Computed values

[rev-vdW-DF2] bare m-WO3(001) surface, ordered monolayer of the carboxylic acid C7H6O2 (R-COOH → RCOO* + H*, R = phenyl, H* on a surface anion), 3.69 molecules per nm², 2 per cell (remark: not checked against measurements; protons moved, so the layer isn't quite the equation's product): reaction energy per molecule (from the uncoated surface and the gas, negative if favourable) = -1.52 eV, reaction energy per area (from the uncoated surface and the gas, negative if favourable) = -5.6 eV/nm²
[ωB97X-D3(BJ)] gaseous AsCl2(SMe)⁺, doublet, cation of: dichloro(methanethiolato)arsine: Hirshfeld spin population on the methanethiolato ligand = 0.93
[r2SCAN] an O vacancy near the interface of amorphous Al2O3 on amorphous InGaZnO4, 1.5 Å into the amorphous InGaZnO4 from interface 1, at a site bonded to 1 Ga + 2 In (remark: one site in one model; shallow levels aren't counted; a nearby site is lower; a lower state of another sort isn't counted; a lower structure may be missing): stable charge across the gap of amorphous InGaZnO4 = 2 e
[HSE06+rVV10 on r²SCAN+rVV10 geometries] one palladium atom on an unsupported 1T-TiS2 monolayer with two sulfur vacancies, one on each side, at the closest possible distance (remark: the same calculation in r2SCAN+rVV10 missed its lab check; includes a lasting relaxation of the sheet; the empty opening is metastable): binding energy (at its deepest site, against the free atom, positive if bound) = 3.49 eV, energy relative to the free atom (at the transition state for passing through) = -2.90 eV, energy relative to an adatom on the pristine sheet (at its deepest site) = -0.36 eV, energy relative to an adatom on the pristine sheet (at the transition state for passing through) = 0.23 eV